First-principles data

Q: What does r²SCAN+rVV10 give for ZnKSb (No. 194)?
A: The difference 1/ε∞ − 1/ε0 behind the cooling is 0.0289.

Q: What does r²SCAN+rVV10 give for zinc telluride (ZnTe)?
A: The difference 1/ε∞ − 1/ε0 behind the cooling is 0.0307.

Task: estimate the DFT (r2SCAN) result for Zn2GaSbN4 (Pc).
Answer: difference 1/ε∞ − 1/ε0 behind the cooling 0.0656

Task: estimate the DFT (r2SCAN) result for TaNaS2 (No. 194).
Answer: difference 1/ε∞ − 1/ε0 behind the cooling 0.0156